Q: What does DFT (PBE) give for Sc5Sn3 (space group P63/mcm)?
A: The E_f is -0.68 eV per atom.